Computed values

r²SCAN gives NdCdTl (P6$_{3}$/mmc, #194) a total moment (4f moments not included) of 0.28 μB per formula unit, a magnetization excluding 4f moments of 0.041 T and a percentage spin polarisation at E$_{F}$ without 4f moments of -30.

r2SCAN+U predicts that HoFeO$_{3}$ perovskite has a total moment (4f moments not included) of 0.00 μB per formula unit.